Mn6Se4TeS [Cm] by PET-OMat-S (machine-learned potential) => volume 26.3 A^3/atom